Simulation summary

Within r2SCAN meta-GGA, ScFe6Si6 in P6/mmm is found to have an elastic constant (C11) of 298 GPa, an elastic constant (C12) of 85.3 GPa, an elastic constant (C13) of 62.0 GPa, an elastic constant (C33) of 427 GPa and an elastic constant (C44) of 97.8 GPa.
orthorhombic BaGa2Se2S2 in Cccm was studied in r2SCAN+rVV10, where its elastic constant (C11) equals 94.1 GPa, its elastic constant (C12) equals 19.6 GPa, its elastic constant (C13) equals 16.8 GPa, its elastic constant (C22) equals 52.8 GPa, its elastic constant (C23) equals 21.2 GPa and its elastic constant (C33) equals 52.4 GPa.
La2PdZn5 in Cmcm was studied in r2SCAN meta-GGA, where its elastic constant (C11) equals 132 GPa, its elastic constant (C12) equals 43.7 GPa, its elastic constant (C13) equals 55.8 GPa, its elastic constant (C22) equals 109 GPa, its elastic constant (C23) equals 54.4 GPa and its elastic constant (C33) equals 121 GPa.
orthorhombic Ca2PO3N in Pnma was studied in r2SCAN meta-GGA, where its elastic constant (C11) equals 196 GPa, its elastic constant (C12) equals 62.3 GPa, its elastic constant (C13) equals 56.2 GPa, its elastic constant (C22) equals 146 GPa, its elastic constant (C23) equals 72.0 GPa and its elastic constant (C33) equals 185 GPa.
Within r2SCAN meta-GGA, hexagonal Ta2Fe3Ru in P63/mmc is found to have an elastic constant (C11) of 300 GPa, an elastic constant (C12) of 155 GPa, an elastic constant (C13) of 126 GPa, an elastic constant (C33) of 371 GPa and an elastic constant (C44) of 72.0 GPa.
Within r2SCAN meta-GGA, LaPtSbO6 in P312 is found to have an elastic constant (C11) of 254 GPa, an elastic constant (C12) of 142 GPa, an elastic constant (C13) of 108 GPa, an elastic constant (C33) of 171 GPa, an elastic constant (C44) of 60.1 GPa and an elastic constant (C15) of 17.9 GPa.
Within r2SCAN meta-GGA, CuRuO3F in P-1 is found to have an elastic constant (C11) of 253 GPa, an elastic constant (C12) of 64.2 GPa, an elastic constant (C13) of 66.2 GPa, an elastic constant (C22) of 198 GPa, an elastic constant (C23) of 61.5 GPa and an elastic constant (C33) of 230 GPa.
Y3Mg2RhPt2Zn in Amm2 was studied in r2SCAN meta-GGA, where its elastic constant (C11) equals 126 GPa, its elastic constant (C12) equals 80.6 GPa, its elastic constant (C13) equals 83.1 GPa, its elastic constant (C22) equals 134 GPa, its elastic constant (C23) equals 68.6 GPa and its elastic constant (C33) equals 122 GPa.
Within r2SCAN meta-GGA, trigonal Ca2PtIn6 in P-3m1 is found to have an elastic constant (C11) of 77.9 GPa, an elastic constant (C12) of 40.7 GPa, an elastic constant (C13) of 51.6 GPa, an elastic constant (C33) of 70.3 GPa, an elastic constant (C44) of 16.0 GPa and an elastic constant (C14) of -3.2 GPa.
monoclinic MnPSe4 in C2/m was studied in r2SCAN+rVV10, where its elastic constant (C44) equals 57.0 GPa, its elastic constant (C55) equals 13.3 GPa, its elastic constant (C66) equals 7.2 GPa, its elastic constant (C15) equals -0.8 GPa, its elastic constant (C25) equals -0.6 GPa and its elastic constant (C35) equals -19.9 GPa.
tetragonal Ta2CrRu in P4/mmm was studied in r2SCAN meta-GGA, where its elastic constant (C11) equals 397 GPa, its elastic constant (C12) equals 217 GPa, its elastic constant (C13) equals 152 GPa, its elastic constant (C33) equals 480 GPa, its elastic constant (C44) equals 94.6 GPa and its elastic constant (C66) equals 168 GPa.
tetragonal Zr5Ru4Zn in P4/mmm was studied in r2SCAN meta-GGA, where its elastic constant (C11) equals 322 GPa, its elastic constant (C12) equals 100 GPa, its elastic constant (C13) equals 109 GPa, its elastic constant (C33) equals 267 GPa, its elastic constant (C44) equals 71.2 GPa and its elastic constant (C66) equals 72.2 GPa.
monoclinic La6Ge2Sb3Te in C2/m was studied in r2SCAN+rVV10, where its elastic constant (C46) equals -8.8 GPa.
rhombohedral BaIrO3 in R-3m was studied in r2SCAN meta-GGA, where its elastic constant (C11) equals 176 GPa, its elastic constant (C12) equals 90.1 GPa, its elastic constant (C13) equals 80.3 GPa, its elastic constant (C33) equals 231 GPa, its elastic constant (C44) equals 30.8 GPa and its elastic constant (C14) equals -2.4 GPa.
Within r2SCAN+rVV10, tetragonal LaSbS in P4/nmm is found to have an elastic constant (C11) of 145 GPa, an elastic constant (C12) of 61.0 GPa, an elastic constant (C13) of 28.3 GPa, an elastic constant (C33) of 141 GPa, an elastic constant (C44) of 31.0 GPa and an elastic constant (C66) of 72.9 GPa.
Within r2SCAN+rVV10, orthorhombic Ca2SnS4 in Cmmm is found to have an elastic constant (C11) of 74.9 GPa, an elastic constant (C12) of 23.8 GPa, an elastic constant (C13) of 29.3 GPa, an elastic constant (C22) of 95.4 GPa, an elastic constant (C23) of 23.9 GPa and an elastic constant (C33) of 112 GPa.
Within r2SCAN meta-GGA, orthorhombic BaMg2Zn3 in Cmcm (remark: elastically unstable) is found to have an elastic constant (C44) of 21.1 GPa, an elastic constant (C55) of -1.8 GPa and an elastic constant (C66) of 31.7 GPa.
Within r2SCAN meta-GGA, monoclinic YSc5N6 in C2/m is found to have an elastic constant (C11) of 417 GPa, an elastic constant (C12) of 100 GPa, an elastic constant (C13) of 91.4 GPa, an elastic constant (C22) of 415 GPa, an elastic constant (C23) of 91.8 GPa and an elastic constant (C33) of 426 GPa.
tetragonal Hf4ZrZn in P4/mmm was studied in r2SCAN meta-GGA, where its elastic constant (C11) equals 176 GPa, its elastic constant (C12) equals 51.4 GPa, its elastic constant (C13) equals 87.1 GPa, its elastic constant (C33) equals 132 GPa, its elastic constant (C44) equals 72.8 GPa and its elastic constant (C66) equals 32.8 GPa.
tetragonal Mo2O5 in I-4 was studied in r2SCAN+U, where its elastic constant (C16) equals -18.8 GPa.
trigonal PdAs2O6 in P-31m was studied in r2SCAN meta-GGA, where its elastic constant (C11) equals 376 GPa, its elastic constant (C12) equals 159 GPa, its elastic constant (C13) equals 87.0 GPa, its elastic constant (C33) equals 194 GPa, its elastic constant (C44) equals 69.4 GPa and its elastic constant (C15) equals 17.0 GPa.
Within r2SCAN meta-GGA, tetragonal Ca5Pt4Au in P4/mmm is found to have an elastic constant (C11) of 112 GPa, an elastic constant (C12) of 56.0 GPa, an elastic constant (C13) of 52.5 GPa, an elastic constant (C33) of 107 GPa, an elastic constant (C44) of 35.3 GPa and an elastic constant (C66) of 35.8 GPa.
Within r2SCAN meta-GGA, monoclinic Zr2Se3 in Cc is found to have an elastic constant (C46) of 0.3 GPa.
Within r2SCAN meta-GGA, Ba4Ir6O19 in I23 is found to have an elastic constant (C11) of 213 GPa, an elastic constant (C12) of 75.5 GPa and an elastic constant (C44) of 38.0 GPa.